Calculated properties

[r2SCAN + SOC] tetragonal WMoCr14 [P4/mmm, no. 123]: MAE density = -0.12 MJ/m³, MAE = -0.012 meV per magnetic atom
[r2SCAN + SOC] hexagonal Cr2As [P-62m, no. 189]: MAE density = 0.53 MJ/m³, MAE = 0.076 meV per magnetic atom, anisotropy field = 6.3 T, hardness parameter κ = 3.85, theoretical maximum energy product = 9 kJ/m³
[r2SCAN + SOC] monoclinic Ni8Ir2Ge [C2/m, no. 12]: MAE density = 1.34 MJ/m³, MAE = 0.11 meV per magnetic atom, anisotropy field = 7.8 T, hardness parameter κ = 3.00, theoretical maximum energy product = 37 kJ/m³
[r2SCAN + SOC] La3MgCo8 [R3m]: MAE density = 0.96 MJ/m³, MAE = 0.14 meV per magnetic atom
[r2SCAN + SOC] orthorhombic RbMnZrF7 [Cmcm, no. 63]: MAE density = 0.0091 MJ/m³, MAE = 0.0086 meV per magnetic atom
[r2SCAN + SOC] orthorhombic Sc2NbCo2 [Immm, no. 71]: MAE density = 0.20 MJ/m³, MAE = 0.054 meV per magnetic atom
[r2SCAN + SOC] monoclinic Sc8CoAu2 [C2/m, no. 12]: MAE density = 0.051 MJ/m³, MAE = 0.073 meV per magnetic atom
[r2SCAN + SOC] tetragonal CoRh2Al4 [P4/mmm, no. 123]: MAE density = 0.028 MJ/m³, MAE = 0.018 meV per magnetic atom
[r2SCAN + SOC] Fe2Ni8Si [C2/m]: MAE density = 0.20 MJ/m³, MAE = 0.019 meV per magnetic atom, anisotropy field = 0.51 T, hardness parameter κ = 0.50, theoretical maximum energy product = 201 kJ/m³
[r2SCAN + SOC] FeNiIr4Ga2 [P4/mmm]: MAE density = 2.92 MJ/m³, MAE = 0.98 meV per magnetic atom, anisotropy field = 11 T, hardness parameter κ = 2.75, theoretical maximum energy product = 96 kJ/m³
[r2SCAN + SOC] monoclinic CrNi4Ru [C2/m, no. 12]: MAE density = 0.051 MJ/m³, MAE = 0.022 meV per magnetic atom
[r2SCAN + SOC] orthorhombic Co3RuGa4 [Pmmm, no. 47]: MAE density = 0.32 MJ/m³, MAE = 0.065 meV per magnetic atom